Simulation summary

Q: What does DFT (r2SCAN) give for a neutral Ac interstitial in AcHgO6I in P312 (27-atom cell, from the pure elements)?
A: The formation energy is -2.45 eV.